First-principles data

Calculations on gaseous SiCl3(hmds) (name: (bis(trimethylsilyl)amino)trichlorosilane) with binary-encounter-Bethe (BEB) theory on G0W0 levels//ωB97X-D3(BJ) (remark: this method missed its lab check) yield a peak total electron-impact ionisation cross-section of 40.6 Å².
Calculations on gaseous W(tBu)Cl5 (name: (tert-butyl)pentachlorotungsten) with binary-encounter-Bethe (BEB) theory on G0W0 levels//ωB97X-D3(BJ) (remark: not checked against measurements) yield a peak total electron-impact ionisation cross-section of 34.5 Å² and an electron kinetic energy at the ionisation cross-section peak (E_peak) of 69 eV.
With binary-encounter-Bethe (BEB) theory on G0W0 levels//ωB97X-D3(BJ), we obtain for gaseous MoO2(NEt2) (name: (diethylamido)dioxomolybdenum) (remark: not checked against measurements) a peak total electron-impact ionisation cross-section of 21.6 Å² and an electron kinetic energy at the ionisation cross-section peak (E_peak) of 80 eV.
With binary-encounter-Bethe (BEB) theory on G0W0 levels//ωB97X-D3(BJ), we obtain for gaseous AlOF2 (name: difluorooxoaluminium) (remark: this method missed its lab check) a peak total electron-impact ionisation cross-section of 5.94 Å².
Calculations on gaseous SiOClBr (name: bromochlorooxosilicon) with binary-encounter-Bethe (BEB) theory on Hartree-Fock orbitals with an ωB97M-V threshold (remark: this method missed its lab check) yield a peak total electron-impact ionisation cross-section of 10.1 Å².